Simulation summary

| compound | space group | system | method | remark | result |
|---|---|---|---|---|---|
| O interstitial in amorphous In-Zn-O (In:Zn = 2:1) | - | at a site where it rests at charge 0 as a peroxide ion, with O bonded to In at 2.22 Å, In at 2.25 Å, and O bonded to In at 2.22 Å, In at 2.31 Å, Zn at 2.40 Å | r²SCAN | a learned potential made the glass; not checked against measurements, and a related check on crystals missed; the RPA puts such levels lower in energy; one site in one model | transition level (0/−2) below E$_c$ 0.35 eV |
| NH$_2$/NH-terminated amorphous Si$_3$N$_4$ (4.3 NH$_2$/nm², 4.3 NH/nm²) | - | bis(2,4-dimethylpentadienyl)ruthenium adsorbed on a full inhibitor layer of acetic acid (bound by AcOH + NH2* → C2H3O2* + NH3; 4.3 per nm²), slab cell with a surface area of 1.16 nm² | transition-state theory on rev-vdW-DF2//r²SCAN+rVV10 | not checked against measurements; one patch of a glass that a learned potential made; the slab has a lower form; with estimated vibrations | log10 of the rate constant for non-dissociative desorption in s⁻¹ at 150 °C 12.3 |
| amorphous SiO2 with 4.1 OH per nm² | - | reaction O-H* + Hf(MeCp)2Me(OMe) → O-Hf(MeCp)2Me* + MeOH (Hf(MeCp)2Me(OMe) = methoxo(methyl)bis(methylcyclopentadienyl)hafnium) at a full inhibitor layer of butylphosphonic acid (bound by BuPO3H2 + OH* → PC4H10O3* + H2O; 3.4 per nm²), 1.45 nm² cell, gas at 10 Pa | transition-state theory on HSE06-D3(BJ)//r²SCAN+rVV10 | not checked against measurements; a higher saddle may lie on the way; a spectator ligand has slipped on or left its metal; an unconfirmed saddle; one patch of a glass that a learned potential made; the separated products may be too high; the slab has a lower form; with estimated vibrations | log10 of the net turnover frequency in s⁻¹ at 150 °C, neglecting competing reactions -34.8; log10 of the net turnover frequency in s⁻¹ at 250 °C, neglecting competing reactions -29.1; log10 of the net turnover frequency in s⁻¹ at 350 °C, neglecting competing reactions -25.2 |
| complexation of aqueous Ti(OH)$_4$(H$_2$O)$_2$ by C$_3$H$_7$NO$_3$ to form Ti(C$_3$H$_6$NO$_3$)(OH)$_3$(H$_2$O) plus 2 H$_2$O | - | ligand, in any protonation state: L-serinate | ωB97M-V/SMD//B3LYP-D4 with 12 explicit outer waters | not checked against measurements, and ωB97M-V/SMD's mean absolute error on binding constants is 1.8 log units | logarithmic equilibrium constant log K at 25 °C 7.8; standard-state reaction Gibbs free energy (25 °C) -44.6 kJ/mol |
| cubic Si | No. 227 | Li interstitial at the (111) intrinsic stacking fault, defect charge +1, most favorable bulk site taken as zero | PBEsol on rescaled r²SCAN geometries (VASP) | not checked against measurements | segregation energy at a site with 6 silicon neighbours, 1.6 Å from the fault centre -0.153 eV |
| clean Mo(110) | - | reaction MoO2(acac)2 → MoO2(acac)2* (between the inhibitors; MoO2(acac)2 = bis(acetylacetonato)dioxomolybdenum) at a full inhibitor layer of bis(dimethylamino)dimethylsilane (bound by SiMe2(NMe2)2 → SiC6H17N2* + ½ H2; 2.0 per nm²), slab cell with a surface area of 1.54 nm² | optB88-vdW//r²SCAN+rVV10 | not checked against measurements; the inhibitors move aside, over an unknown barrier | ΔE$_r$ for forming the adsorbed products from the non-interacting reactants -1.65 eV |
| clean Ta(110) | - | ordered monolayer of the phosphonic acid C12H27O3P (R-PO(OH)2 → RPO3* + H2, R = dodecyl), coverage 4.35 molecules nm⁻², 1 per surface cell | optB88-vdW on rev-vdW-DF2 geometries | this kind of calculation missed its lab check; such changes were mostly too negative; noisy by about 0.05 eV | work function change upon coating -2.11 eV |
| tetragonal Mo$_2$N | No. 141 | Mo-site Ti | r²SCAN | - | q$_{Bader}$(Ti) 1.45 e; μ(Ti) 0.0 Bohr magnetons; relaxation volume 0.3 Å^3; minimum Ti-N distance 2.01 Å |